Calculated properties

Ti4Ni15Ga (P4/mmm); DFT-r2SCAN; mean Bader charge (Ti) 1.46 e; mean Bader charge (Ni) -0.42 e; mean Bader charge (Ga) 0.45 e
LaMg10Ag2 (Fmmm); DFT-r2SCAN; mean Bader charge (La) 1.09 e; mean Bader charge (Ag) -2.68 e
La2NbO5 (Pnma, orthorhombic); DFT-r2SCAN; mean Bader charge (La) 2.15 e; mean Bader charge (Nb) 2.38 e; mean Bader charge (O) -1.34 e
BaSrZnGa (F-43m); DFT-r2SCAN; mean Bader charge (Ba) 1.04 e; mean Bader charge (Sr) 1.28 e; mean Bader charge (Zn) -0.92 e; mean Bader charge (Ga) -1.40 e
SrCaLa (P4/nmm); DFT-r2SCAN; mean Bader charge (Sr) 0.40 e; mean Bader charge (Ca) 0.16 e; mean Bader charge (La) -0.54 e
Rb2LiNbS4 (P-1, triclinic); r²SCAN+rVV10; mean Bader charge (Rb) 0.83 e; mean Bader charge (Li) 0.89 e; mean Bader charge (Nb) 1.92 e; mean Bader charge (S) -1.12 e
SrRh2As2 (P21/c); DFT-r2SCAN; mean Bader charge (Sr) 1.45 e; mean Bader charge (Rh) -0.38 e; mean Bader charge (As) -0.35 e
Sc5CuGa4 (P4/mmm); DFT-r2SCAN; mean Bader charge (Sc) 1.40 e; mean Bader charge (Cu) -1.45 e; mean Bader charge (Ga) -1.39 e
LiCaGdS3 (C2/m, monoclinic); DFT-r2SCAN; mean Bader charge (Li) 0.89 e; mean Bader charge (Ca) 1.55 e; mean Bader charge (Gd) 1.91 e; mean Bader charge (S) -1.45 e
C12H12N6O2 (P21/c, monoclinic); r²SCAN+rVV10; mean Bader charge (C) 0.58 e; mean Bader charge (H) 0.09 e; mean Bader charge (O) -0.80 e; mean Bader charge (N) -1.06 e
HfVTe4 (P2/m, monoclinic); r²SCAN+rVV10; mean Bader charge (Hf) 1.75 e; mean Bader charge (V) 1.16 e; mean Bader charge (Te) -0.73 e
La4SbAsTe2 (P2/m, monoclinic); r²SCAN+rVV10; mean Bader charge (La) 1.57 e; mean Bader charge (Sb) -1.70 e; mean Bader charge (As) -1.82 e; mean Bader charge (Te) -1.38 e
Tl2AgCrBr6 (P21/c, monoclinic); r²SCAN+U+rVV10; mean Bader charge (Tl) 0.72 e; mean Bader charge (Ag) 0.58 e; mean Bader charge (Cr) 1.48 e; mean Bader charge (Br) -0.58 e
Y3CrPd12 (P4/mmm); DFT-r2SCAN; mean Bader charge (Y) 1.74 e; mean Bader charge (Cr) 1.00 e; mean Bader charge (Pd) -0.52 e
KNaAgP (P21/m, monoclinic); r²SCAN+rVV10; mean Bader charge (K) 0.73 e; mean Bader charge (Na) 0.82 e; mean Bader charge (Ag) -0.22 e; mean Bader charge (P) -1.33 e
Ti6RhAl2 (P-62m, hexagonal); DFT-r2SCAN; mean Bader charge (Ti) 0.88 e; mean Bader charge (Rh) -2.29 e; mean Bader charge (Al) -1.50 e